At the r2SCAN ΔSCF on r2SCAN+rVV10 geometries level, a surface Y atom (bonded to 5 O, and to O of the adsorbate; 1.5 Å below the adsorbate-free surface's top heavy atom; one of 2 alike) beside reacted acetic acid (split into C2H3O2 (on Y) and H (on O)) on hydroxylated cubic bixbyite Y2O3(111) (3.1 bridging OH/nm²) (coverage 0.52 per nm²) (remark: its lab check passed, but had no case like this; other products may be lower; less sure for a transition metal in a compound) shows a binding energy offset of the yttrium 3d5/2 photoemission peak from the substrate's own peak of 0.57 eV, an initial-state contribution to the Y 3d5/2 core-level shift relative to the substrate peak of 0.53 eV and an Y 3d5/2 core-level shift from the substrate line (final-state part only) of 0.04 eV.